Within r²SCAN+rVV10, the ligand transfer F* + AlF(CH3)2 → CH3* + AlF2(CH3), which hands CH3 to a top Si atom (originally bonded to 3 O and 1 F) on low-cristobalite SiO<sub>2</sub>(101) with 4.9 F per nm² (1.63 nm² cell) is found to have a C-Si distance of the newly formed bond in the product of 1.83 angstrom. Within RPBE//rev-vdW-DF2, the reaction CH3CH(CH3)OH* → CH3CH(CH2)OH* + H* on Ru(0001) precovered with 4.9 C2H5 per nm² (1.02 nm² cell) (remark: the layer has a lower arrangement that the search missed; the search may have missed a lower arrangement of the layer; the reactant is unbound in this method, so this means little) is found to have an E<sub>TS</sub> − E<sub>IS</sub>, with the adsorbed reactant as initial state of 1.21 eV. Al at the Zr position adjacent to F at the O position in m-O<sub>2</sub>Zr (charge +1, spin 1/2, on the O site with 3 Zr at a mean 2.09 Å, about C1 symmetry, nucleus: Zr with 7 O at 2.03 to 2.32 Å, 2.13 Å from the atom with the most spin) was studied in r²SCAN on HSE06 geometries (remark: a lower, rearranged state exists; the isotropic part lacks core polarization; in a test radical the isotropic part was over 25% off the all-electron value), where its Zr-91 spin-dipolar hyperfine constant A<sub>dip</sub> (A∥ = A<sub>iso</sub> + 2A_dip) equals 0.62 MHz. Mg on Al's site next to N on O's site in alpha-Al2O3 (space group R-3c) (in its lowest form at each charge) was studied in DD-r²SCAN (remark: the supercell may bias an open shell's anisotropy; not checked against measurements), where its strain derivative of the formation energy in charge state 0 under tensile biaxial strain in the (001) plane equals -186 meV/%, its strain sensitivity of the defect formation energy under [100] uniaxial tensile stress, signed minimum over orientations (q = 0) equals -82 meV/% and its dE_f/dε for uniaxial stress ∥ [100] (ε > 0 in tension, q = 0, max. over orientations) equals -57 meV/%.